compound, space group, case, functional, energy of substitution [eV]
ilmenite-type ZnGeO3, R-3, "Cu substituting for Ge, 1 in 8", PBEsol, 5.03